{"formula": "Mo-Ni compound Mo2Ni", "sg": "#140", "case": "on the lattice of Ta2Ni", "xc": "PET-OMat-S (machine-learned potential)", "remark": "without LO-TO splitting", "highest-frequency Γ mode without LO–TO splitting [cm^-1]": 300}
{"formula": "Zr-Mg compound Zr2Mg", "sg": "#139", "case": "on the lattice of Zr2Cd", "xc": "DFT-r2SCAN", "remark": "without LO-TO splitting", "highest-frequency Γ mode without LO–TO splitting [cm^-1]": 252}
{"formula": "Ru-Ni-Cu-Ga compound RuNiCuGa", "sg": "#216", "xc": "DFT-r2SCAN", "remark": "without LO-TO splitting", "highest-frequency Γ mode without LO–TO splitting [cm^-1]": 244}
{"formula": "Ni-Cu-In compound NiCu2In4", "sg": "#166", "xc": "SevenNet-0 (machine-learned potential)", "remark": "without LO-TO splitting", "highest-frequency Γ mode without LO–TO splitting [cm^-1]": 218}
{"formula": "Br3CdCl3RbSb", "sg": "#1", "case": "-1.6% uniaxial strain along [100]", "xc": "DFT-r2SCAN", "remark": "without LO-TO splitting", "highest-frequency Γ mode without LO–TO splitting [cm^-1]": 231}
{"formula": "scandium gallium aluminum phosphide (ScGa4AlP6)", "sg": "#156", "xc": "DFT-PBEsol", "remark": "without LO-TO splitting", "highest-frequency Γ mode without LO–TO splitting [cm^-1]": 445}
{"formula": "CuAlSn2O6", "sg": "R3", "case": "at 4 GPa", "xc": "DFT-PBEsol", "remark": "without LO-TO splitting", "highest-frequency Γ mode without LO–TO splitting [cm^-1]": 663}
{"formula": "AlAs3In4P2", "sg": "#160", "xc": "DFT-r2SCAN", "remark": "without LO-TO splitting", "highest-frequency Γ mode without LO–TO splitting [cm^-1]": 366}